formula & space group & case & functional & remark & result \\
\hline
In2AlAsSb2 & Pm & - & PBE0-1/3 & - & computed widest gap near the Fermi level 1.649 eV; computed gap between filled and empty levels 1.649 eV \\
Ga3Al2BAs6 & P3m1 & neutral Al-on-Ga antisite (site 3 of 3), 48-atom cell, from the pure elements & PBEsol & - & formation energy -0.23 eV \\
monoclinic potassium lutetium double tungstate & - & neutral Lu vacancy (V_Lu), 48-atom host supercell & PBEsol & - & net spin moment of the cell 3 μB; largest spin moment on one atom 0.531 μB \\
TaVGe & Pnma & - & mBEEF & - & density of states within about 0.4 eV of the Fermi level 0.430 states/eV per atom \\
WPtCu & P4/nmm & - & PBEsol & - & formation energy -0.17 eV/atom \\
Hf4Ru3Ir & I4/mmm & (100) surface plane, 6.8 Å thick & HISS & - & work function 4.45 eV \\
HfZr3O8 & C222 & Sc substituting for Zr (Sc_Zr) (site 1 of 2), sublattice concentration 1/12 & r²SCAN & - & computed widest gap near the Fermi level 4.513 eV; computed gap between filled and empty levels 0.000 eV \\
CaSn4Se5 & Immm & - & HISS & doubtful: the k-mesh, or the interpolation on it, may be too coarse & computed widest gap near the Fermi level 0.408 eV; computed gap between filled and empty levels 0.408 eV \\
iron(II) diphosphate & C2/m & (010) surface plane, 4.0 Å thick & HSE06 & doubtful & electron affinity 2.63 eV \\
NaMoCl6 & R-3 & neutral Na vacancy, 32-atom cell & PBEsol & - & density of states within about 0.4 eV of the Fermi level 0.547 states/eV per atom; spin polarisation near the Fermi level 58.05 %; net spin moment of the cell 3.001 μB; largest spin moment on one atom 0.787 μB \\
TiBr2 & Cm & - & PBEsol+DMFT & - & largest lasting moment of a d shell in the paramagnet 0.000 μB; largest instantaneous moment of a d shell 1.604 μB \\
Ag3Cu2Al5 & Cm & neutral Ag antisite on the Al site (Ag_Al) (next to 5 Ag, 6 Al and 1 Cu), 30-atom supercell, referenced to the pure elements & HSE06 & doubtful: it includes the strain energy of another functional's geometry & formation energy -0.32 eV \\
Ta3C2 & R-3m & (11-20) surface plane, 9.4 Å thick & r²SCAN & - & mean distance to the nearest neighbour 2.122 Å; distance between the film's outermost nuclei 7.772 Å; shortest distance between two atoms 2.053 Å \\
zinc aluminate spinel & Fd-3m & Au substituting for Al (Au_Al), sublattice concentration 1/16 & HSE06 & - & computed widest gap near the Fermi level 2.488 eV; computed gap between filled and empty levels 2.488 eV; net spin moment of the cell 2 μB; largest spin moment on one atom 0.943 μB \\
Ti5V3C2N2 & Cm & - & PET-OMat-S (machine-learned potential) & without LO-TO splitting & highest zone-center phonon frequency 722 cm-1 \\
SrZn2Ge2 & P4/nmm & (100) surface plane, 6.5 Å thick & PBEsol & doubtful & density of states within about 0.2 eV of the Fermi level 0.420 states/eV per atom \\
Na2PdO3 & C2/m & neutral Pd vacancy, 36-atom cell & N12 & - & net spin moment of the cell 3.999 μB; largest spin moment on one atom 0.483 μB \\
MgTiIrPt & I-4m2 & - & SevenNet-l3i5 (machine-learned potential) & - & volume 15.3 Å³/atom \\
LaPtGe2 & P21/m & neutral Ge vacancy (4-fold site), 32-atom cell, from the pure elements & PBEsol & - & formation energy 1.79 eV \\
Zn3SSeTe & Imm2 & (100) surface plane, 8.1 Å thick & HSEsol & - & computed smallest direct gap 2.385 eV \\
BaMg2Ag2Ga2 & R-3m & (10-11) surface plane, 11.6 Å thick & BLYP & - & work function 2.76 eV \\
ScInCrF6 & C2 & (100) surface plane, 8.7 Å thick & r²SCAN & - & largest spin moment on one atom 3.187 μB \\
Ba2GaSn6 & Fm-3m & - & PET-OMAD-S (machine-learned potential) & - & elastic constant C11 48.03 GPa; elastic constant C12 31.62 GPa; elastic constant C44 -0.22 GPa \\
A15 V3Ge & - & Nb substituting for Ge (Nb_Ge), sublattice concentration 1/8 & HISS & - & density of states within about 0.4 eV of the Fermi level 0.633 states/eV per atom \\
Zr2WMoC4 & P2/m & neutral Zr vacancy (V_Zr) (site 1 of 2), 32-atom supercell, referenced to the pure elements & PBEsol & - & formation energy 5.63 eV \\
Ni2Zr2Ge3 & Cmcm & (110) surface plane, 7.6 Å thick & N12 & - & computed band gap 0.00 eV \\
Nb15Ru & Pm-3m & neutral Nb vacancy (V_Nb) (site 1 of 4), Nb-rich limit, 32-atom supercell & r²SCAN & - & formation energy 3.28 eV \\
MgLaY & I4mm & (100) surface plane, 9.4 Å thick & PET-MAD-S 1.6 (machine-learned potential) & - & surface energy 0.91 J/m2 \\
CdSe & Fm-3m & Pt substituting for Cd, 1 in 27 & r²SCAN & - & substitution energy 1.44 eV \\
CoNi2InSb & P-6m2 & (11-20) surface, 4.1 Å film & optB88-vdW & - & work function 4.31 eV \\
Mn3Se4Te2 & P3m1 & neutral Se vacancy (V_Se) (site 1 of 4), 36-atom host supercell & rVV10 & - & mean outward shift of the defect site's first shell of neighbours 0.188 Å; largest shift of a host atom 0.338 Å \\
Ta2W2SSe7 & Pm & Sc substituting for W (Sc_W) (next to 2 S and 4 Se), sublattice concentration 1/8 & r²SCAN & - & density of states within about 0.4 eV of the Fermi level 0.381 states/eV per atom \\